Within DFT-HSE06, InAg2Mg8 [Imm2] (remark: doubtful: it includes the strain energy of another functional's geometry) is found to have an E_f of -0.1 eV per atom. Mo3BaSe3 [P63/m] was studied in optB86b-vdW, where its mean density of states in a window of roughly ±0.4 eV centred on E_F equals 0.481 states/eV per atom. Within r2SCAN+D3(BJ), the neutral point defect O_i in BiSbSe3 [Pmn21] (40-atom simulation cell, with respect to the elemental phases) is found to have a defect formation energy of -0.6 eV. The point defect Ni_Sc (site 2 of 2) in Sc2S3 [Fddd] (on 1 of 16 sublattice sites) was studied in DFT-HSE06, where its ΔE_sub equals 5.5 eV. Bi2Ba3S8 [P-3m1] was studied in DFT-HSE06, where its computed band gap E_g equals 1.3 eV. The point defect Cl_F (4-fold site) in Tl5F3Br2 [C2/m] (on 1 of 9 sublattice sites) was studied in DFT-r2SCAN, where its ΔE_sub equals 1.6 eV. TiTe3 [P21/m] was studied in HSE06+D3(BJ), where its computed band gap E_g equals 0.0 eV. C54 TiSi2 was studied in DFT-r2SCAN, where its mean density of states in a window of roughly ±0.4 eV centred on E_F equals 0.345 states/eV per atom. The point defect Ni_Pt (12-fold site) in Sn2Pt5 [P4/mmm] (on 1 of 20 sublattice sites) was studied in DFT-r2SCAN, where its mean density of states in a window of roughly ±0.4 eV centred on E_F equals 0.292 states/eV per atom. Within DFT-PBEsol, the (110) Ni2Sc3Mg surface [P4/mmm] (film thickness 6.7 Å) is found to have an electron work function of 3.5 eV. Po2SO3 [Pn-3m] was studied in DFT (LDA), where its volume equals 16 A^3/atom. Within DFT-r2SCAN, the neutral point defect Cr_Co (site 4 of 4) in Co8CrHf3 [R3m] (periodic cell with 36 atoms) is found to have a mean outward NN displacement Δr around the defect of 0.014 angstrom and a displacement d_max of the most displaced host atom of 0.040 angstrom. Within DFT-r2SCAN, Cu substituting for Rh in Zr6RhSn [Pm-3] (1 in 4) is found to have a ΔE_sub of 1.2 eV. the (101) IrZr3 surface [I-42m] (film thickness 12.5 Å) was studied in DFT-HSE06 (remark: doubtful: it includes the strain energy of another functional's geometry), where its surface energy per unit area equals 1.9 J m-2. The neutral point defect V_Ir in Zn5Ag2Ir [C2/m] (32-atom simulation cell, with respect to the elemental phases) was studied in DFT-PBEsol (remark: doubtful), where its defect formation energy equals 1.1 eV. Within DFT-PBEsol, NaGeSb [P63mc] is found to have a bulk modulus B_0 of 30 GPa. Within DFT-r2SCAN, the neutral point defect Ta_W in AlWTa2 [P4/mmm] (periodic cell with 32 atoms) is found to have a mean outward NN displacement Δr around the defect of 0.010 angstrom and a displacement d_max of the most displaced host atom of 0.019 angstrom. Within AK13, Sn2S3 [R-3] is found to have an electron effective mass m* of 0.76 m_e. The point defect Co_Cr (site 2 of 2) in CrTiN2 [P-3m1] (on 1 of 12 sublattice sites) was studied in DFT-HSE06 (remark: not the ground state), where its total magnetic moment per cell equals 33.49 μ_B and its largest on-site spin moment equals 2.903 μ_B. The point defect Br_S (3-fold site) in AlTa4S8 [F-43m] (12.5% Br-doped) was studied in DFT-r2SCAN, where its mean density of states in a window of roughly ±0.4 eV centred on E_F equals 0.149 states/eV per atom. The point defect Re_Si (next to 6 Co and 3 Ti) in CoTiSi [P31m] (on 1 of 9 sublattice sites) was studied in r2SCAN+rVV10+SOC, where its ΔE_sub equals 3.0 eV. Ni4Ca2PAs3 [P-4m2] was studied in r2SCAN+SOC, where its mean density of states in a window of roughly ±0.4 eV centred on E_F equals 0.570 states/eV per atom. CrAlSe3 [P21/m] was studied in PBEsol+U+SOC, where its hole eff. mass (directional harmonic avg.) equals 0.542 m_e, its largest on-site spin moment equals 3.261 μ_B and its maximum magnitude of the site-projected orbital moment equals 0.008 μ_B. Ga3Al2InSe5S [Cm] was studied in HSE06+D3(BJ) (remark: doubtful: it includes the strain energy of another functional's geometry), where its enthalpy of mixing ΔH_mix from the Cm end members InGa5Se5S and InAl5Se5S equals -6.651 meV atom⁻¹. the (110) CuRh4Hf5 surface [P4/mmm] (film thickness 6.9 Å) was studied in optB88-vdW (remark: doubtful: it includes the strain energy of another functional's geometry), where its surface energy per unit area equals 1.8 J m-2. the (100) MgBaAsF surface [P4/nmm] (film thickness 6.5 Å) was studied in DFT-r2SCAN, where its ionization potential (IP) equals 3.7 eV. the (110) CaSrGe surface [F-43m] (film thickness 10.4 Å) was studied in DFT-HSE06, where its E_vac − E_CBM equals 2.7 eV. Within DFT-r2SCAN, the point defect Ru_In in delafossite InCuO2 (on 1 of 7 sublattice sites) is found to have a lattice parameter a of 3.295 angstrom, a c of 17.27 angstrom, a mean dopant-site bond length (CN = 6) of 2.084 angstrom and an atomic volume change ΔΩ/Ω_0 of -1.679 %. the (101) RhRu4Sc5 surface [P4/mmm] (film thickness 9.3 Å) was studied in DFT-HSE06, where its computed band gap E_g equals 0.0 eV. The point defect H_O (4-fold site) in Cu2CaO3 [Pmmn] (16.7% H-doped) was studied in r2SCAN+D3(BJ), where its mean density of states in a window of roughly ±0.4 eV centred on E_F equals 0.227 states/eV per atom. Within DFT-HSE06, trigonal BaSi2 [P-3m1] is found to have a mean density of states in a window of roughly ±0.4 eV centred on E_F of 0.207 states/eV per atom. Within DFT (LDA), the (100) ZnMgO2 surface [P4/nmm] (film thickness 4.5 Å) is found to have an electron work function of 4.8 eV.